LaLuS<sub>3</sub> (Pnma, #62) by DFT-PBEsol => computed energy band gap 2.08 eV
ordered Ge<sub>0.5</sub>Si<sub>0.5</sub>O<sub>2</sub> (P2<sub>1</sub>/c, #14), neutral Ge vacancy, 36-atom cell by DFT-r2SCAN => average outward displacement of the defect's nearest neighbors 0.086 Å, maximum displacement of a host atom from its unrelaxed position 0.240 Å
HfZr<sub>2</sub>TaSe<sub>8</sub> (C2/m, #12), Cl substitutional on Se (site 4 of 4), 1 in 16 by DFT (LDA) => density of electronic states g(E) within roughly 0.4 eV on either side of the Fermi level 0.390 states/eV per atom
alpha-Ti, Cu on a lattice site, 1 in 36 by DFT-HSE06 => density of electronic states g(E) within roughly 0.4 eV on either side of the Fermi level 0.662 states/eV per atom
Mg2CdZn2Te5 (I-4m2), Cu substituting for Mg, 1 in 10 by DFT-PBEsol => substitution energy E<sub>sub</sub> 2.25 eV
Y<sub>2</sub>Cu<sub>2</sub>O<sub>5</sub>(100) surface (C2/m, #12), 22.9 Å film by r2SCAN+D3(BJ) => surface energy 1.01 J m-2
Ga<sub>4</sub>AlIn<sub>3</sub>As<sub>6</sub>Sb<sub>2</sub> (Cm, #8) by DFT-r2SCAN => mean atomic volume 26.4 A^3/atom
Ti<sub>2</sub>Te<sub>3</sub>(010) surface (C2/m, #12), 3.7 Å film by HSE12s => computed energy band gap 1.29 eV
Rh4NiZnIn2 (P4/mmm), Au substituting for Zn, 1 in 4 by DFT-r2SCAN => substitution energy E<sub>sub</sub> 1.32 eV
In<sub>3</sub>Al<sub>3</sub>As<sub>4</sub>Sb<sub>2</sub> (P2, #3), Cd substitutional on In (next to 2 As and 2 Sb), 1 in 6 by r2SCAN+D4 (remark: doubtful) => substitution energy E<sub>sub</sub> 0.73 eV
Nb<sub>3</sub>MoRu<sub>2</sub>(100) surface (Cmmm, #65), 8.9 Å film by DFT-r2SCAN => mean distance to the closest neighbouring atom 2.675 Å, film thickness measured between the outermost atomic centers 6.820 Å, separation of the closest pair of atoms 2.574 Å
Cr<sub>2</sub>FeGaN (P4/mmm, #123), neutral Cr-on-Fe antisite defect, 30-atom cell, from the pure elements by r2SCAN+rVV10 (remark: doubtful: the cells may differ in a second way, such as a distortion that only some of them made, so their differences needn't come from the stated change) => E<sub>f</sub> -0.21 eV